First-principles data

Task: estimate the GGA-PBEsol result for Au4Co4W (Cm, #8) (keeping the WCo4Rh4 lattice).
Answer: net spin moment 0.28 Bohr magnetons per atom

Task: estimate the r²SCAN result for Ni3O8RuSr (R-3m, #166).
Answer: V/N 13.1 Å³ per atom

Task: estimate the PET-OMat-S (machine-learned potential) result for BiFe2NSbSr2 (Cm, #8).
Answer: softest optical mode frequency at q = 0 (negative if unstable) 65.57 cm-1

Task: estimate the PBEsol+DMFT result for HfNi2Y (P4/mmm, #123) (keeping the YHfIr2 lattice).
Answer: largest long-lived d-shell local moment in the paramagnetic state 0.060 μB, max. instantaneous d moment 1.033 μB and quasiparticle mass enhancement 1.142

Q: What does HSE06+D3(BJ) give for C30H15IN9 (P1, #1) (pressurized to 2 GPa) (remark: doubtful: a missing or small moment may come from starting with too little spin, or none)?
A: The theoretical energy band gap is 0.00 eV.

Q: What does r2SCAN+D3(BJ) give for C6H5BrN2 (P-1, #2) (pressurized to 2 GPa)?
A: The theoretical smallest direct gap is 2.058 eV.

Q: What does GGA-PBEsol give for Ga2Ir2ScSr (P-3m1, #164)?
A: The heat of formation is -0.68 eV per atom.

Q: What does r²SCAN give for Fe4Ge (I4/m, #87) (up-up-down spin configuration) (remark: doubtful)?
A: The energy difference E − E(ferromagnetic start) is 364.6 meV per Fe atom.

Q: What does SevenNet-l3i5 (machine-learned potential) give for RbBrF (I4/mmm)?
A: The softest optical mode frequency at q = 0 (negative if unstable) is 45.63 cm-1.

Q: What does HSE06+D3(BJ) give for HfS8Sn3 (P3m1, #156) (remark: doubtful: it includes the strain energy of another functional's geometry)?
A: The heat of formation is -0.91 eV per atom.

Task: estimate the r2SCAN+rVV10 result for In3SSe2 (P3m1, #156) (pressurized to 6 GPa).
Answer: theoretical smallest direct gap 1.148 eV

Q: What does rVV10 give for bromoform (CHBr3) (P63, #173) (pressurized to 8 GPa) (remark: doubtful)?
A: The hole conductivity effective mass (directional harmonic mean) is 0.756 mₑ.